DFT results

Compound  Symmetry  Theory  Result
Ag1 Au5 In2  I4/mmm  r2SCAN meta-GGA  formation energy -0.1 eV/atom
Zn3Au4Sn  Im-3m  HSE06 hybrid DFT  calculated band gap 0.0 eV
Ni3 Rh1  I4/mmm  r2SCAN meta-GGA  volume 12 Å³/atom
ZrTi2Se6  P-3m1  rVV10  formation energy -1.1 eV/atom